Q: What does HSE06 give for substitutional yttrium on the tin site in tetragonal rutile SnO₂ (charge 0, spin 1/2, about Cs symmetry, nucleus: Sn with 6 O at 1.99 to 2.14 Å, 2.14 Å from the atom with the most spin) (remark: the isotropic part lacks core polarization)?
A: The principal ¹¹⁹Sn hyperfine value (smallest in size) is 112 MHz, the principal ¹¹⁹Sn hyperfine value (middle in size) is 117 MHz and the principal ¹¹⁹Sn hyperfine value (largest in size) is 128 MHz.